Simulation summary

crystal, system, functional, remark, E_IS relative to neutral site + NH3(g) [eV], energy of the transition state with respect to the neutral site plus free NH3 [eV], ΔE_FS vs. neutral site + NH3(g) [eV]
V_O near the m-HfO2(001)/a-SiO2 interface, "6.0 Å into the amorphous SiO2 from interface 1, total charge 0, reaction: Si-Si + NH3 → Si-NH2 + H-Si", DFT-HSE06, one path at one site in one model; not checked against measurements, 0.26, 2.23, 0.05